{"formula": "monoclinic Sr₃CuRhO₆", "sg": "C2/c, monoclinic", "xc": "DFT (r2SCAN)", "average copper spin moment with its induced spin polarisation included [Bohr magnetons]": 1, "average rhodium spin moment with its induced spin polarisation included [Bohr magnetons]": 1}
{"formula": "monoclinic NiAu₂InO₆", "sg": "C2/c, monoclinic", "xc": "r2SCAN+U", "average nickel spin moment with its induced spin polarisation included [Bohr magnetons]": 1}
{"formula": "rhombohedral manganese dibromide", "sg": "R3̄m, rhombohedral", "xc": "r2SCAN+U+rVV10", "average manganese spin moment with its induced spin polarisation included [Bohr magnetons]": 5}
{"formula": "trigonal RbCoTc₂O₈", "sg": "P3̄, trigonal", "xc": "DFT (r2SCAN)", "average cobalt spin moment with its induced spin polarisation included [Bohr magnetons]": 1.99}
{"formula": "orthorhombic dicobalt carbide", "sg": "Pnnm, orthorhombic", "xc": "DFT (r2SCAN)", "average cobalt spin moment with its induced spin polarisation included [Bohr magnetons]": 0.64}
{"formula": "tetragonal HoMn₄Al₈", "sg": "I4/mmm, tetragonal", "xc": "DFT (r2SCAN)", "remark": "With all its spins parallel, the crystal lies 25 meV per spin above this order in r2SCAN, which is far less than in the model. So its spins don't follow the model, and none of these values can be relied on", "average manganese spin moment with its induced spin polarisation included [Bohr magnetons]": 2.51}
{"formula": "monoclinic Ac₅Ru₂O₁₂", "sg": "C2/m, monoclinic", "xc": "DFT (r2SCAN)", "average ruthenium spin moment with its induced spin polarisation included [Bohr magnetons]": 2.43}
{"formula": "Sr2ZnIrO6", "sg": "P-1", "xc": "DFT (r2SCAN)", "average iridium spin moment with its induced spin polarisation included [Bohr magnetons]": 2.84}
{"formula": "orthorhombic Zr₂MnIn", "sg": "Pmma, orthorhombic", "xc": "DFT (r2SCAN)", "remark": "With all its spins parallel, the crystal lies 13 meV per spin above this order in r2SCAN, which is far less than in the model. So its spins don't follow the model, and none of these values can be relied on", "average manganese spin moment with its induced spin polarisation included [Bohr magnetons]": 2.95}
{"formula": "Ba2BiCoO5", "sg": "Cmc21", "xc": "DFT (r2SCAN)", "average cobalt spin moment with its induced spin polarisation included [Bohr magnetons]": 3.82}
{"formula": "K2NaCeF8", "sg": "I-4m2", "xc": "DFT (r2SCAN)", "average fluorine spin moment with its induced spin polarisation included [Bohr magnetons]": 0.13}
{"formula": "trigonal CsFeMo₂O₈", "sg": "P3̄m1, trigonal", "xc": "r2SCAN+U", "average iron spin moment with its induced spin polarisation included [Bohr magnetons]": 5}
{"formula": "triclinic C₄H₁₄N₂O₁₀S₂V", "sg": "P1̄, triclinic", "xc": "r2SCAN+U+rVV10", "average vanadium spin moment with its induced spin polarisation included [Bohr magnetons]": 1}
{"formula": "RbMnScS3", "sg": "Cmcm", "xc": "DFT (r2SCAN)", "average manganese spin moment with its induced spin polarisation included [Bohr magnetons]": 4.84}
{"formula": "orthorhombic AgMnAuO₄", "sg": "Imma, orthorhombic", "xc": "r2SCAN+U", "average manganese spin moment with its induced spin polarisation included [Bohr magnetons]": 3}
{"formula": "orthorhombic Ca₂FeCrO₅", "sg": "Pnma, orthorhombic", "xc": "DFT (r2SCAN)", "average iron spin moment with its induced spin polarisation included [Bohr magnetons]": 4.73, "average chromium spin moment with its induced spin polarisation included [Bohr magnetons]": 2.84}
{"formula": "tetragonal LaFeCoSi₂", "sg": "I4̄m2, tetragonal", "xc": "DFT (r2SCAN)", "average iron spin moment with its induced spin polarisation included [Bohr magnetons]": 1.34, "average cobalt spin moment with its induced spin polarisation included [Bohr magnetons]": 0.86}
{"formula": "Ti2RhPd", "sg": "P4/mmm", "xc": "DFT (r2SCAN)", "average titanium spin moment with its induced spin polarisation included [Bohr magnetons]": 0.60}
{"formula": "monoclinic potassium hexaiodotechnetate", "sg": "P2₁/c, monoclinic", "xc": "r2SCAN+rVV10", "average technetium spin moment with its induced spin polarisation included [Bohr magnetons]": 3}
{"formula": "monoclinic NaMn(CO₃)(PO₄)", "sg": "P2₁, monoclinic", "xc": "r2SCAN+U", "average manganese spin moment with its induced spin polarisation included [Bohr magnetons]": 3}
{"formula": "monoclinic CaLaMnRuO₆", "sg": "Pc, monoclinic", "xc": "DFT (r2SCAN)", "average manganese spin moment with its induced spin polarisation included [Bohr magnetons]": 4.41, "average ruthenium spin moment with its induced spin polarisation included [Bohr magnetons]": 2.41}
{"formula": "tetragonal manganese(II) tungstate", "sg": "I4̄m2, tetragonal", "xc": "DFT (r2SCAN)", "average manganese spin moment with its induced spin polarisation included [Bohr magnetons]": 4.9}
{"formula": "rhombohedral NaBi₂OsO₆", "sg": "R3, rhombohedral", "xc": "DFT (r2SCAN)", "average osmium spin moment with its induced spin polarisation included [Bohr magnetons]": 2.83}
{"formula": "Ba2Nb3WO12", "sg": "R-3m", "xc": "r2SCAN+U", "average tungsten spin moment with its induced spin polarisation included [Bohr magnetons]": 1}
{"formula": "tetragonal Cs₃Cr₂Br₇", "sg": "I4/mmm, tetragonal", "xc": "DFT (r2SCAN)", "average chromium spin moment with its induced spin polarisation included [Bohr magnetons]": 3.99}
{"formula": "TaCoRu2", "sg": "P4/mmm", "xc": "DFT (r2SCAN)", "average cobalt spin moment with its induced spin polarisation included [Bohr magnetons]": 1.32}
{"formula": "monoclinic BaCuCrS₃", "sg": "P2₁/m, monoclinic", "xc": "DFT (r2SCAN)", "average chromium spin moment with its induced spin polarisation included [Bohr magnetons]": 3}
{"formula": "triclinic Cs₂RbTiF₆", "sg": "P1̄, triclinic", "xc": "r2SCAN+U", "average titanium spin moment with its induced spin polarisation included [Bohr magnetons]": 1}
{"formula": "tetragonal ScTiSb", "sg": "P4/nmm, tetragonal", "xc": "DFT (r2SCAN)", "average titanium spin moment with its induced spin polarisation included [Bohr magnetons]": 0.95}
{"formula": "tetragonal CrZrTiO₆", "sg": "P4₂nm, tetragonal", "xc": "r2SCAN+U", "average chromium spin moment with its induced spin polarisation included [Bohr magnetons]": 2}
{"formula": "tetragonal Sr₃Fe₂TiO₉", "sg": "P4/mmm, tetragonal", "xc": "DFT (r2SCAN)", "average iron spin moment with its induced spin polarisation included [Bohr magnetons]": 3.97}
{"formula": "tetragonal ScHfCu", "sg": "P4/nmm, tetragonal", "xc": "DFT (r2SCAN)", "average scandium spin moment with its induced spin polarisation included [Bohr magnetons]": 0.81}